Calculated properties

[r2SCAN] orthorhombic Lu2O7TaY in Cmcm: mean electronic relative permittivity = 4.329, long-wavelength refractive index (mean over directions) = 2.080
[r²SCAN+D3(BJ)] tetragonal Cd2GaNaSe4 in I-42m: mean electronic relative permittivity = 5.675, long-wavelength refractive index (mean over directions) = 2.382